Relaxed structures from a DFT study of interstitial Be at the Lomer edge dislocation in Si (Fd-3m)

They can include metastable forms and reference structures, such as a clean host or a free molecule. Learned potentials proposed many of the starting structures, and made any amorphous part.

The defect in the dipole's cell (BeSi560, charge +1, net moment 0.7 μB), relaxed in r2SCAN:
561
Lattice="19.118 -19.3038 -1.9265 19.1181 19.3038 1.9234 0 0 15.3992" pbc="T T T"
Si 19.201 -17.232 -0.005
Si 17.409 -15.808 0.001
Si 21.224 -15.845 -0.002
Si 19.661 -11.675 0.025
Si 23.488 -11.7 0.011
Si 12.15 -11.573 -0.016
Si 15.893 -11.647 0.006
Si 25.464 -10.353 0.006
Si 10.216 -10.303 -0.009
Si 14.049 -10.269 0.003
Si 17.789 -10.291 0.002
Si 21.579 -10.297 0.012
Si 8.259 -6.469 -0.001
Si 12.099 -6.457 -0.004
Si 15.816 -6.288 -0.003
Si 19.528 -6.17 -0.003
Si 23.4 -6.146 -0.003
Si 27.336 -6.055 0.011
Si 31.239 -6.086 0.018
Si 10.177 -5.226 -0.003
Si 6.474 -5.016 -0.004
Si 13.886 -5.006 -0.003
Si 17.574 -4.795 -0.003
Si 21.397 -4.788 -0.002
Si 33.294 -4.818 0.04
Si 25.292 -4.732 0
Si 29.285 -4.613 0.019
Si 8.986 -1.237 -0.001
Si 11.368 -1.235 -0.001
Si 5.392 -0.759 -0.004
Si 14.97 -0.755 -0.002
Si 1.527 -0.7 -0.007
Si 18.851 -0.7 -0.002
Si 22.737 -0.66 -0.003
Si 35.9 -0.685 -0.029
Si 31.963 -0.573 -0.033
Si 26.687 -0.544 -0.002
Si 18.844 -18.579 1.924
Si 17.595 -14.458 1.923
Si 21.402 -14.477 1.923
Si 19.549 -13.075 1.923
Si 23.403 -13.119 1.922
Si 15.836 -12.972 1.923
Si 10.201 -9.024 1.922
Si 14.039 -8.983 1.922
Si 17.781 -8.952 1.922
Si 21.571 -8.904 1.923
Si 25.455 -8.921 1.928
Si 29.305 -8.948 1.931
Si 8.268 -7.753 1.923
Si 12.115 -7.728 1.923
Si 15.889 -7.598 1.923
Si 19.63 -7.534 1.922
Si 23.487 -7.537 1.924
Si 27.377 -7.489 1.932
Si 10.181 -3.985 1.924
Si 6.57 -3.717 1.924
Si 13.792 -3.708 1.923
Si 17.382 -3.442 1.922
Si 21.219 -3.419 1.922
Si 33.457 -3.365 1.922
Si 25.174 -3.332 1.922
Si 29.319 -3.12 1.921
Si 8.491 -2.471 1.924
Si 11.868 -2.467 1.924
Si 4.972 -2.092 1.923
Si 15.395 -2.086 1.923
Si 19.202 -2.04 1.923
Si 23.069 -2.011 1.923
Si 35.565 -2.033 1.912
Si 27.074 -1.893 1.923
Si 31.58 -1.9 1.916
Si 7.931 1.898 1.924
Si 12.446 1.897 1.924
Si 3.935 2.03 1.924
Si 16.454 2.022 1.924
Si 20.322 2.055 1.923
Si 24.127 2.098 1.922
Si 34.546 2.106 1.914
Si 27.652 2.474 1.917
Si 31.032 2.474 1.921
Si 10.189 3.108 1.924
Si 14.347 3.339 1.924
Si 6.041 3.351 1.924
Si 18.303 3.433 1.924
Si 22.14 3.458 1.924
Si 25.731 3.72 1.921
Si 32.949 3.725 1.916
Si 29.342 3.989 1.919
Si 8.26 7.482 1.928
Si 12.132 7.471 1.926
Si 16.043 7.559 1.925
Si 19.889 7.556 1.923
Si 23.626 7.618 1.918
Si 27.397 7.738 1.914
Si 10.195 8.915 1.928
Si 14.058 8.917 1.926
Si 17.961 8.946 1.924
Si 21.733 8.981 1.92
Si 25.471 9.007 1.918
Si 23.655 13.014 1.914
Si 16.091 13.097 1.937
Si 19.958 13.11 1.92
Si 18.074 14.475 1.93
Si 21.894 14.514 1.908
Si 17.409 -15.809 3.845
Si 21.224 -15.845 3.848
Si 19.659 -11.676 3.821
Si 23.483 -11.704 3.835
Si 15.892 -11.647 3.84
Si 25.459 -10.36 3.841
Si 14.048 -10.268 3.844
Si 17.788 -10.29 3.844
Si 21.578 -10.299 3.833
Si 8.267 -6.473 3.847
Si 15.819 -6.288 3.848
Si 19.531 -6.169 3.847
Si 23.407 -6.143 3.849
Si 31.273 -6.053 3.847
Si 27.357 -6.034 3.848
Si 6.483 -5.021 3.849
Si 13.889 -5.007 3.849
Si 17.578 -4.795 3.848
Si 21.402 -4.787 3.847
Si 33.335 -4.757 3.847
Si 25.301 -4.726 3.848
Si 29.32 -4.577 3.848
Si 8.99 -1.238 3.849
Si 11.372 -1.237 3.85
Si 5.398 -0.761 3.85
Si 14.97 -0.756 3.848
Si 1.528 -0.703 3.85
Si 18.851 -0.7 3.848
Si 22.736 -0.659 3.847
Si 35.907 -0.675 3.847
Si 31.98 -0.552 3.847
Si 26.686 -0.542 3.847
Si 12.836 0.548 3.849
Si 7.532 0.55 3.849
Si 3.593 0.676 3.85
Si 16.787 0.672 3.849
Si 20.672 0.714 3.848
Si 24.553 0.768 3.848
Si 34.115 0.772 3.847
Si 28.148 1.245 3.846
Si 30.53 1.242 3.847
Si 10.192 4.566 3.849
Si 6.168 4.746 3.849
Si 14.222 4.734 3.849
Si 18.122 4.802 3.849
Si 21.944 4.813 3.848
Si 25.628 5.02 3.847
Si 33.04 5.027 3.847
Si 29.334 5.235 3.847
Si 8.231 6.031 3.848
Si 12.156 6.023 3.849
Si 16.117 6.157 3.849
Si 19.99 6.189 3.849
Si 23.7 6.309 3.848
Si 27.413 6.473 3.848
Si 31.255 6.473 3.847
Si 21.727 10.317 3.847
Si 25.455 10.295 3.844
Si 19.878 11.737 3.847
Si 23.608 11.69 3.841
Si 18.283 15.855 3.846
Si 22.101 15.852 3.846
Si 20.291 17.259 3.844
Si 19.201 -17.232 3.852
Si 12.149 -11.571 3.861
Si 10.214 -10.301 3.857
Si 12.104 -6.459 3.851
Si 10.183 -5.228 3.851
Si 14.054 10.345 3.855
Si 17.961 10.333 3.852
Si 16.033 11.705 3.859
Si 12.119 11.786 3.864
Si 17.653 -14.354 5.692
Si 21.442 -14.432 5.74
Si 19.598 -13.019 5.739
Si 18.86 -18.56 5.794
Si 23.43 -13.094 5.757
Si 15.836 -12.955 5.762
Si 10.196 -9.01 5.776
Si 14.049 -8.992 5.773
Si 17.787 -8.956 5.769
Si 21.561 -8.925 5.767
Si 25.45 -8.93 5.764
Si 29.303 -8.95 5.763
Si 8.262 -7.743 5.778
Si 12.124 -7.733 5.776
Si 15.894 -7.601 5.773
Si 19.632 -7.537 5.77
Si 23.479 -7.549 5.768
Si 27.373 -7.495 5.761
Si 10.179 -3.984 5.776
Si 6.57 -3.718 5.775
Si 13.792 -3.708 5.774
Si 17.382 -3.442 5.772
Si 21.219 -3.42 5.772
Si 33.457 -3.365 5.773
Si 25.174 -3.332 5.772
Si 29.319 -3.12 5.773
Si 8.491 -2.47 5.775
Si 11.868 -2.468 5.776
Si 4.972 -2.093 5.777
Si 15.395 -2.086 5.774
Si 19.202 -2.04 5.773
Si 23.069 -2.011 5.772
Si 35.565 -2.033 5.782
Si 27.074 -1.893 5.772
Si 31.58 -1.9 5.778
Si 7.931 1.898 5.775
Si 12.446 1.897 5.774
Si 3.935 2.03 5.776
Si 16.455 2.023 5.774
Si 20.322 2.055 5.773
Si 24.127 2.098 5.773
Si 34.546 2.106 5.779
Si 27.652 2.474 5.776
Si 31.031 2.473 5.773
Si 10.189 3.108 5.774
Si 14.347 3.339 5.775
Si 6.041 3.35 5.774
Si 18.304 3.433 5.775
Si 22.14 3.458 5.774
Si 25.73 3.72 5.775
Si 32.949 3.725 5.777
Si 29.342 3.989 5.775
Si 8.256 7.475 5.772
Si 12.13 7.465 5.774
Si 16.045 7.557 5.774
Si 19.893 7.554 5.775
Si 23.627 7.618 5.777
Si 27.394 7.743 5.779
Si 10.19 8.904 5.773
Si 14.058 8.909 5.774
Si 17.966 8.941 5.775
Si 21.735 8.981 5.776
Si 25.468 9.014 5.777
Si 23.672 12.997 5.773
Si 16.109 13.119 5.774
Si 19.973 13.104 5.773
Si 18.106 14.488 5.774
Si 21.918 14.492 5.773
Si 19.312 -17.082 7.615
Si 17.525 -15.657 7.597
Si 21.308 -15.772 7.666
Si 15.911 -11.654 7.695
Si 19.657 -11.691 7.691
Si 23.486 -11.705 7.691
Si 12.149 -11.56 7.699
Si 25.462 -10.356 7.693
Si 10.213 -10.294 7.7
Si 14.062 -10.276 7.699
Si 17.797 -10.29 7.694
Si 21.574 -10.307 7.694
Si 8.258 -6.465 7.703
Si 12.102 -6.459 7.7
Si 15.818 -6.29 7.698
Si 19.529 -6.174 7.696
Si 23.398 -6.152 7.694
Si 27.334 -6.058 7.683
Si 31.238 -6.087 7.676
Si 10.179 -5.227 7.702
Si 6.472 -5.012 7.705
Si 13.888 -5.007 7.7
Si 17.576 -4.797 7.697
Si 21.397 -4.791 7.696
Si 33.293 -4.819 7.654
Si 25.289 -4.735 7.692
Si 29.283 -4.615 7.674
Si 8.986 -1.237 7.7
Si 11.368 -1.235 7.701
Si 5.392 -0.759 7.704
Si 14.969 -0.756 7.698
Si 1.527 -0.701 7.707
Si 18.851 -0.7 7.698
Si 22.737 -0.66 7.697
Si 35.9 -0.686 7.723
Si 31.962 -0.573 7.726
Si 26.687 -0.543 7.696
Si 12.835 0.548 7.699
Si 7.53 0.552 7.702
Si 3.594 0.685 7.706
Si 16.787 0.671 7.699
Si 20.674 0.713 7.698
Si 24.555 0.766 7.697
Si 34.132 0.774 7.72
Si 28.157 1.241 7.701
Si 30.539 1.237 7.698
Si 10.196 4.566 7.699
Si 14.225 4.734 7.7
Si 6.179 4.752 7.695
Si 18.126 4.802 7.7
Si 21.95 4.812 7.701
Si 25.641 5.012 7.706
Si 33.073 4.983 7.731
Si 29.354 5.219 7.712
Si 8.238 6.034 7.697
Si 12.159 6.023 7.699
Si 16.12 6.157 7.7
Si 19.994 6.188 7.701
Si 23.71 6.303 7.704
Si 31.284 6.445 7.713
Si 27.43 6.461 7.705
Si 14.052 10.345 7.693
Si 17.959 10.333 7.697
Si 21.724 10.32 7.701
Si 25.451 10.302 7.704
Si 16.032 11.705 7.689
Si 19.875 11.739 7.701
Si 23.604 11.694 7.707
Si 12.117 11.785 7.684
Si 18.283 15.855 7.701
Si 22.101 15.852 7.701
Si 20.291 17.259 7.702
Si 18.835 -18.191 9.624
Si 17.644 -14.422 9.623
Si 21.439 -14.441 9.622
Si 23.428 -13.096 9.622
Si 15.863 -12.964 9.623
Si 19.579 -13.046 9.622
Si 10.197 -9.011 9.624
Si 14.05 -8.992 9.623
Si 17.788 -8.959 9.622
Si 21.563 -8.924 9.621
Si 25.451 -8.928 9.62
Si 29.303 -8.946 9.619
Si 8.262 -7.745 9.626
Si 12.124 -7.734 9.625
Si 15.895 -7.603 9.623
Si 19.633 -7.538 9.621
Si 23.479 -7.549 9.621
Si 27.373 -7.49 9.618
Si 10.166 -3.981 9.626
Si 6.544 -3.704 9.629
Si 13.784 -3.706 9.625
Si 33.315 -3.452 9.571
Si 17.378 -3.444 9.622
Si 21.211 -3.423 9.621
Si 25.154 -3.342 9.619
Si 29.244 -3.173 9.59
Si 8.474 -2.466 9.625
Si 11.858 -2.467 9.628
Si 4.936 -2.082 9.633
Si 15.39 -2.087 9.623
Si 35.36 -2.117 9.58
Si 19.197 -2.042 9.623
Si 23.06 -2.015 9.621
Si 31.431 -2.004 9.584
Si 27.047 -1.908 9.615
Si 7.938 1.9 9.626
Si 12.448 1.898 9.624
Si 3.962 2.044 9.625
Si 16.459 2.023 9.624
Si 20.331 2.055 9.623
Si 24.145 2.096 9.625
Si 34.791 2.183 9.554
Si 31.091 2.422 9.643
Si 27.694 2.458 9.642
Si 10.194 3.108 9.625
Si 14.35 3.339 9.625
Si 6.057 3.358 9.622
Si 18.309 3.432 9.625
Si 22.153 3.456 9.625
Si 25.763 3.706 9.631
Si 29.402 3.959 9.636
Si 8.26 7.481 9.621
Si 12.132 7.471 9.622
Si 16.044 7.559 9.624
Si 19.889 7.557 9.625
Si 23.625 7.621 9.625
Si 27.397 7.744 9.625
Si 10.195 8.914 9.62
Si 14.058 8.917 9.622
Si 17.961 8.946 9.624
Si 21.732 8.983 9.627
Si 25.47 9.01 9.626
Si 23.653 13.017 9.634
Si 16.09 13.097 9.611
Si 19.958 13.111 9.628
Si 18.073 14.475 9.618
Si 21.892 14.516 9.641
Si 33.03 3.656 9.673
Si 12.149 -11.56 11.546
Si 25.462 -10.355 11.549
Si 10.213 -10.295 11.548
Si 14.062 -10.277 11.547
Si 21.575 -10.307 11.549
Si 8.257 -6.466 11.549
Si 12.101 -6.458 11.548
Si 15.817 -6.291 11.547
Si 19.528 -6.174 11.547
Si 23.396 -6.153 11.547
Si 27.336 -6.051 11.547
Si 31.235 -6.077 11.547
Si 10.177 -5.228 11.549
Si 6.471 -5.015 11.55
Si 13.887 -5.008 11.548
Si 17.575 -4.797 11.547
Si 21.396 -4.791 11.547
Si 33.282 -4.79 11.547
Si 25.287 -4.735 11.547
Si 29.282 -4.599 11.547
Si 8.97 -1.231 11.549
Si 11.357 -1.229 11.55
Si 36.327 -1.165 11.546
Si 14.968 -0.755 11.548
Si 31.933 -0.814 11.546
Be 34.178 -0.838 11.545
Si 18.853 -0.699 11.547
Si 22.742 -0.662 11.546
Si 26.703 -0.553 11.546
Si 12.833 0.548 11.549
Si 7.508 0.557 11.549
Si 16.788 0.671 11.549
Si 20.678 0.712 11.548
Si 24.567 0.759 11.547
Si 30.638 1.132 11.546
Si 35.442 1.109 11.546
Si 28.224 1.194 11.545
Si 10.197 4.57 11.549
Si 14.225 4.736 11.549
Si 6.181 4.754 11.549
Si 18.125 4.802 11.549
Si 21.949 4.811 11.548
Si 25.639 5.016 11.547
Si 33.071 5.026 11.546
Si 29.355 5.225 11.546
Si 8.24 6.038 11.548
Si 12.16 6.027 11.548
Si 16.12 6.159 11.549
Si 19.993 6.188 11.549
Si 23.707 6.304 11.548
Si 27.429 6.462 11.547
Si 31.273 6.466 11.546
Si 14.049 10.348 11.547
Si 17.952 10.337 11.55
Si 25.453 10.299 11.549
Si 16.025 11.713 11.547
Si 12.116 11.791 11.543
Si 18.19 15.865 11.54
Si 19.313 -17.08 11.632
Si 21.309 -15.77 11.58
Si 17.526 -15.657 11.649
Si 15.911 -11.654 11.55
Si 19.657 -11.691 11.554
Si 23.486 -11.705 11.552
Si 17.797 -10.29 11.55
Si 5.341 -0.734 11.55
Si 1.329 -0.599 11.55
Si 3.527 0.714 11.55
Si 21.719 10.322 11.551
Si 19.867 11.741 11.552
Si 23.605 11.689 11.552
Si 22.036 15.894 11.57
Si 20.189 17.293 11.564
Si 31.091 2.421 13.45
Si 27.694 2.457 13.449
Si 33.03 3.655 13.419
Si 18.861 -18.559 13.452
Si 21.444 -14.43 13.506
Si 23.432 -13.091 13.489
Si 15.837 -12.955 13.483
Si 19.599 -13.018 13.506
Si 10.196 -9.011 13.472
Si 14.049 -8.992 13.472
Si 17.787 -8.957 13.475
Si 21.561 -8.924 13.476
Si 25.451 -8.927 13.476
Si 29.303 -8.945 13.475
Si 8.261 -7.745 13.473
Si 12.123 -7.734 13.472
Si 15.894 -7.602 13.473
Si 19.632 -7.537 13.474
Si 23.478 -7.548 13.474
Si 27.373 -7.489 13.476
Si 10.165 -3.98 13.472
Si 6.545 -3.706 13.472
Si 13.783 -3.706 13.471
Si 33.317 -3.451 13.522
Si 17.377 -3.442 13.471
Si 21.211 -3.421 13.471
Si 25.155 -3.34 13.472
Si 29.245 -3.171 13.503
Si 8.473 -2.466 13.473
Si 11.857 -2.467 13.471
Si 4.937 -2.084 13.468
Si 15.389 -2.086 13.472
Si 35.362 -2.116 13.513
Si 19.197 -2.041 13.472
Si 23.06 -2.014 13.472
Si 31.432 -2.003 13.509
Si 27.049 -1.907 13.477
Si 7.939 1.9 13.473
Si 12.449 1.898 13.474
Si 3.962 2.045 13.474
Si 16.458 2.023 13.473
Si 20.33 2.054 13.472
Si 24.144 2.095 13.469
Si 34.792 2.183 13.538
Si 10.194 3.109 13.473
Si 14.35 3.34 13.474
Si 6.058 3.359 13.476
Si 18.309 3.433 13.474
Si 22.152 3.455 13.473
Si 25.763 3.705 13.463
Si 29.403 3.957 13.456
Si 8.26 7.482 13.475
Si 12.131 7.471 13.474
Si 16.042 7.56 13.474
Si 19.888 7.556 13.473
Si 23.625 7.619 13.471
Si 27.397 7.743 13.469
Si 10.194 8.915 13.474
Si 14.057 8.917 13.474
Si 17.96 8.946 13.474
Si 21.732 8.981 13.473
Si 25.47 9.009 13.472
Si 23.656 13.011 13.473
Si 16.08 13.114 13.474
Si 19.946 13.118 13.473
Si 18.062 14.494 13.474
Si 21.892 14.503 13.474
Si 17.655 -14.353 13.554
Si 12.835 0.548 15.398
Si 7.53 0.552 15.397
Si 3.594 0.685 15.393
Si 16.787 0.672 15.398
Si 20.674 0.713 15.398
Si 24.556 0.766 15.398
Si 34.132 0.775 15.373
Si 28.157 1.24 15.391
Si 30.539 1.237 15.395
Si 10.197 4.569 15.399
Si 14.224 4.735 15.399
Si 6.181 4.754 15.403
Si 18.124 4.802 15.398
Si 21.949 4.811 15.396
Si 25.642 5.011 15.387
Si 33.074 4.982 15.36
Si 29.356 5.217 15.379
Si 8.24 6.038 15.401
Si 12.159 6.026 15.399
Si 16.119 6.159 15.399
Si 19.993 6.189 15.398
Si 23.71 6.301 15.393
Si 31.285 6.444 15.379
Si 27.431 6.458 15.388
Si 14.049 10.348 15.4
Si 17.952 10.337 15.398
Si 21.719 10.322 15.395
Si 25.453 10.298 15.395
Si 16.024 11.712 15.4
Si 19.867 11.741 15.395
Si 23.605 11.689 15.395
Si 12.116 11.791 15.404
Si 18.191 15.865 15.407
Si 22.037 15.892 15.378
Si 20.19 17.292 15.383
